{"compound": "[HfF4(H2O)4](aq)", "system": "dodecahedral geometry, singlet state", "method": "ωB97M-V/SMD//B3LYP-D4 with no outer waters", "WBO(Hf–F)": 0.61, "lowest Hf–OH2 Wiberg bond index": 0.27, "highest Wiberg bond index (WBI) between Hf and a coordinated water molecule": 0.28}